Computed values

| crystal | space group | system | functional | result |
|---|---|---|---|---|
| Pt2CuZn | Fm-3m, No. 225 | - | r2SCAN+D3(BJ)-ATM | volume 13.6 Å³ per atom |
| double perovskite strontium aluminum niobate | - | uniaxially strained by +1.6% along [110], zero transverse strain | DFT-PBEsol | energy relative to the unstrained cell 3.017 meV/atom; uniaxial stress, positive in tension 5.078 GPa |
| TaNbSiGe | Pmm2, No. 25 | - | DFT-PBEsol | Poisson's ratio (Hill average) 0.361; longitudinal speed of sound in a polycrystal 5.121 km/s; transverse speed of sound in a polycrystal 2.388 km/s; elastic Debye temperature 317.0 K |
| MoPtNi2 | Pmm2 | - | WC | density of states within about 0.2 eV of the Fermi level 0.843 states/eV per atom; mean Fermi velocity 3.505 10⁵ m/s |